With HSE06+D3, we obtain for Be4BO4N (space group R3m) a magnetization M of 0.0 μB/atom.
Calculations on MgIn3Te4 (space group I-42m) with r2SCAN+rVV10 yield an average volume per atom of 30 Å^3/atom.
With r2SCAN+rVV10, we obtain for the Tl7Pb15Bi5O (10-17) surface (space group R3m) a surface formation energy of 0.5 J/m².
Calculations on YAgSn2 (space group P4/mmm) with r²SCAN yield a calculated band gap of 0.0 eV.
Calculations on the (0001) surface of Pb2O3 (space group R-3) (slab: large) with the study of adsorption in HSE06 (starting from r2SCAN's structures) yield an E_ads of OH (HSE06) of 2.30 eV.
With r2SCAN+rVV10, we obtain for Na4Rh2As4F (space group P4/mnc) (face: (0 0 1)) (remark: with most of the surface rearranged) a contribution of {001} to the surface area of the equilibrium crystal shape (ECS) of 0.0 %.
Calculations on Ti4Ge4Sb3Te (space group P4/nmm) with r2SCAN+rVV10 yield a shear modulus μ of 64 GPa and a modulus of elasticity of 149 GPa.
With r2SCAN+rVV10, we obtain for Ga3GeSe3 (space group R3m) a magnetization M of 0.0 μB/atom.
With HSE, we obtain for TeO2 (space group I41/a) a calculated band gap of 3.5 eV. Experiment gives TeO2 (amorphous) an optical gap of 3.44 eV.
Calculations on a neutral oxygen vacancy defect in Ni3Ta7O20 (space group Cmmm) with r²SCAN yield a change in total supercell magnetisation on introducing a vacancy of -0.02 μ_B.
Calculations on Ca4PdO6 (space group R-3c) with r²SCAN yield a shear modulus μ of 61 GPa and a modulus of elasticity of 156 GPa.
Calculations on Na2LaAcO2N2H2 (space group C2/m) with r²SCAN yield an average volume per atom of 15 Å^3/atom.